First-principles data

Li on Ga's site next to Mn on Ga's site in wurtzite GaN [P63mc] (charge -2, Cs symmetry) was studied in HSE06 at r2SCAN's lattice, where its ⟨d(Li–N)⟩ over 3 N neighbors of the defect Li equals 2.026 angstrom.